formula, symmetry, system, method, density of states N(E) averaged over approximately E_F ± 0.4 eV [states/eV per atom]
PbCdAg2Te4, Fmm2, -, r2SCAN meta-GGA, 0.308
ordered ZrSb0.5P0.5, P63/mmc, "Sc dopant on a Zr site, 1/16 substitution", HSE06 hybrid DFT, 0.291